First-principles data

formula; space group; system; method; remark; result
wurtzite GaN; P63mc; As on N's site next to B on Ga's site; r²SCAN; As_N–B_Ga(+4) may not be converged; trap level E_t − E_v (+4/+2) -0.39 eV
β-silicon nitride; -; silicon-on-nitrogen antisite defect adjacent to an oxygen interstitial defect; r²SCAN; Si_N–O_i can rearrange into a lower defect; trap level E_t − E_v (−1/−3) 4.21 eV
Sr2CuO2Br; R-3m; O on Br's site; HSE; further charges may be stable; "trap level E_t − E_v (0/−1) 0.91 eV; trap depth E_c − E_t (0/−1) 3.27 eV"
tetragonal Zn4BeS5; I-4m2, no. 119; sulfur-site nitrogen, Wyckoff position 4f (0, 0.5, 0.04); r²SCAN with HSE06 band edges; -; "trap level E_t − E_v (+1/0) 0.10 eV; trap depth E_c − E_t (+1/0) 3.65 eV; trap level E_t − E_v (0/−1) 0.20 eV; trap depth E_c − E_t (0/−1) 3.55 eV"
monoclinic La2ScAlO6; P2_1/c, no. 14; hydrogen interstitial defect; r²SCAN with HSE06 band edges; -; "trap level E_t − E_v (+1/−1) 3.84 eV; trap depth E_c − E_t (+1/−1) 2.06 eV"
tetragonal ordered CdSn0.5Si0.5As2; I-4, no. 82; cadmium-site lithium, Wyckoff position 2c at (0, 0.5, 0.25); r²SCAN+rVV10 with HSE06 band edges; -; "trap level E_t − E_v (0/−1) 0.02 eV; trap depth E_c − E_t (0/−1) 0.90 eV"
Ag2BeSiS4; I-4; Be vacancy; r²SCAN with HSE06 band edges; further charges may be stable; "trap level E_t − E_v (+2/+1) 0.07 eV; trap depth E_c − E_t (+2/+1) 3.31 eV; trap level E_t − E_v (+1/0) 0.51 eV; trap depth E_c − E_t (+1/0) 2.87 eV"
cubic ordered Ga0.75Al0.25P; P-43m, no. 215; aluminum-site magnesium; r²SCAN with HSE06 band edges; -; "trap level E_t − E_v (0/−1) 0.08 eV; trap depth E_c − E_t (0/−1) 2.22 eV"